Formula & Symmetry & Case & Method & Substitution energy [eV] \\
\hline
LaYO$_3$ & R32, no. 155 & point defect Sr$_{Y}$, 1 in 6 & DFT-PBEsol & 3.98 \\